Task: estimate the rev-vdW-DF2 result for SiH3CH3 on Co/Si-terminated CoSi(100) with 8.5 preadsorbed Cl atoms/nm² (1.17 nm² surface supercell) (remark: the surface itself rearranges).
Answer: d_C–H of the adsorbed species 1.10 angstrom, d_C–Si of the adsorbed species 1.88 angstrom and longest intra-adsorbate Si-H bond length 1.50 angstrom